Formula, Space group, System, Method, Result
Sc₂Se₃(010) slab, #70, terminated by Sc₂Se₃ over Sc₂Se₃, r2SCAN, vertical relaxation of surface scandium (negative towards the centre of the slab) -0.16 Å
Zr₅Al₃(101̄1) slab, #193, terminated by Zr over Al, r2SCAN, surface energy 1.80 J m-2